PBE run on rhombohedral Cd1 Pb1 Te2 (space group R-3m), substitutional Bi impurity at the Pb site (BiPb), substituted fraction x = 1/7 finished: mean density of states in a window of roughly ±0.4 eV centred on EF = 0.155 states/eV per atom
RPBE run on orthorhombic Al2 As3 Ga1 (010) surface (space group Imm2), 6.1 Å thick layer (remark: doubtful: it includes the strain energy of another functional's geometry) finished: surface energy per unit area = 0.70 J/m2
PBE run on cubic chromium (space group Im-3m) finished: mean density of states in a window of roughly ±0.4 eV centred on EF = 0.770 states/eV per atom
PBE run on triclinic manganese disulfide (space group P-1), ultrathin sheet, 1 ML finished: ionization energy = 5.74 eV
LDA run on 1T-tin diselenide (space group P-3m1), ultrathin sheet, 2 layers thick finished: electron affinity (EA) = 5.52 eV; vs experimental value: SnSe2 (P-3m1): electron affinity = 5.18 eV (n-type)
r2SCAN run on trigonal Ag1 Pd2 Sn2 (11-20) surface (space group P3m1), 6.7 Å thick layer (remark: doubtful) finished: mean density of states in a window of roughly ±0.2 eV centred on EF = 0.360 states/eV per atom
revPBE run on Si2CGe (space group R3m), (11-20) surface, 8.4 Å film (remark: doubtful) finished: mean density of states in a window of roughly ±0.2 eV centred on EF = 0.287 states/eV per atom
LDA run on monoclinic magnesium metasilicate (space group C2/m) finished: electron effective mass m* = 0.43 m₀
r2SCAN run on rhombohedral C1 Hf4 N3 (space group R-3m), neutral vacancy on the N sublattice (VN) (site 1 of 2), 32-atom host supercell finished: mean density of states in a window of roughly ±0.4 eV centred on EF = 0.241 states/eV per atom
PET-OMAD-S (machine-learned potential) run on rhombohedral Ba3 Si8 Sr1 (space group R32), substitutional Zn impurity at the Si site (ZnSi) (site 2 of 2), substituted fraction x = 1/16 finished: substitution energy E_sub = 0.10 eV
r2SCAN run on YScTa2O8 (space group P2), F substituting for O (next to 2 Ta and 1 Y), 6.25% F finished: theoretical largest eigenvalue gap in the neighborhood of the Fermi level = 4.226 eV, theoretical occupied-unoccupied gap = 0.322 eV
r2SCAN run on tetragonal Al1 N2 Sc1 (space group P4/mmm), neutral N self-interstitial (N_i), 32-atom supercell, referenced to the pure elements finished: formation enthalpy = 1.59 eV